First-principles data

At the r2SCAN-L level, B_Si in beta-Mg2SiO4 (site fraction 1/4) (remark: doubtful: it includes the strain energy of another functional's geometry) shows an energy of substitution of 4.43 eV.
According to PBEsol, neutral Bi_Te (site 3 of 3) in rhombohedral BiSn4Te5 in R-3m (30-atom simulation cell) (remark: doubtful: it relaxed to a cell whose proportions differ from the given one's by over 8%) has an electronic DOS in a window of about ±0.4 eV centered on the Fermi energy of 0.383 states/eV per atom.
According to TM, neutral V_Hf (6-fold site) in cubic PdHf2 in Fd-3m (24-atom simulation cell) has an electronic DOS in a window of about ±0.4 eV centered on the Fermi energy of 1.128 states/eV per atom.
At the r2SCAN+SOC level, the rhombohedral RhSrBaGe(11-20) surface in R3m (film thickness 8.6 Å) shows an electronic DOS in a window of about ±0.2 eV centered on the Fermi energy of 0.646 states/eV per atom.
According to BEEF-vdW, monoclinic Pd2Pt3Ba8 in C2/m has an electronic DOS in a window of about ±0.4 eV centered on the Fermi energy of 0.542 states/eV per atom.
According to HSE06, a (100) film of CdHgS2 (about 10 Å thick ({110} on the underlying cubic axes), with Te for the outermost S) has an EA of 3.94 eV.
According to PBEsol, monoclinic Ni3Pt5Co2 in C2/m (remark: without LO-TO splitting) has a maximum zone-center phonon frequency (no LO-TO splitting) of 245 cm-1.
According to r2SCAN+SOC, the rutile SnO2(101) surface (film thickness 8.0 Å) (remark: doubtful: it includes the strain energy of another functional's geometry) has a γ_surf of 1.75 J/m².